DFT results

compound; symmetry; method; result
KNiPu2S4; #63; DFT (r2SCAN); "magnetic polarization J 0.56 T; degree of spin polarisation at the Fermi energy 100 %"
KMgAuSe2; #67; r2SCAN+rVV10; "Vzz at the K nucleus 0.68 ×10²¹ V/m²; asymmetry parameter η of the K EFG tensor 0.24; K NQCC (absolute value) 0.997 MHz; max. NQR freq. (K) 0.503 MHz; Vzz at the Mg nucleus 1.40 ×10²¹ V/m²; asymmetry parameter η of the Mg EFG tensor 0.23"
CoTa4S8; #194; DFT (r2SCAN); "minimum cobalt–sulfur bond distance d_min 2.42 angstrom; minimum tantalum–sulfur bond distance d_min 2.44 angstrom"
VFeCoRu; #47; DFT (r2SCAN); "unscreened Drude plasma frequency ħω_p 4.65 eV; lowest bare plasma energy over all polarisations 3.70 eV; lowest-energy plasmon 14.64 eV; solar absorptance at zero transmittance 39 %; luminous transmittance T_lum for a 10 nm thin film 14 %; width of the photon-energy range with hyperbolic dispersion 0.00 eV"